Simulation summary

When F on O's site next to a vacancy of O in monoclinic ZrO2 (P21/c) (charge 0, spin 1/2, on the O site with 4 Zr at a mean 2.21 Å and the O site with 3 Zr at a mean 2.09 Å, about C1 symmetry, nucleus: Zr with 6 O at 2.09 to 2.26 Å, 3.34 Å from the atom with the most spin) is calculated with r2SCAN on HSE06 geometries (remark: hardly checked against measurements for such a metal; much of the isotropic part may be the PAW potential's error; the isotropic part is numerically unsure by about 3 MHz; the orbital term is left out, and may be large; the isotropic part lacks core polarization; in a test radical the isotropic part was over 25% off the all-electron value), the ⁹¹Zr isotropic hyperfine coupling constant is 22.2 MHz.